Task: estimate the RPBE on r2SCAN+rVV10 geometries result for a ferroelectric o-phase (Pca21) Hf0.5Zr0.5O2 (001) layer between two grounded Mo (110) contacts (8 cation planes thick, ordered alloy, bcc Mo strained to fit the film, abrupt single-domain model, polarization counted from cubic fluorite, with 1 O added for each outermost cation at its top interface, polarized away from the top interface) (remark: not checked against measurements; includes any change in the interface's reconstruction).
Answer: oxidation energy of the stoichiometric interface (relative to O2 at 0 K, uncorrected) -3.20 eV per O added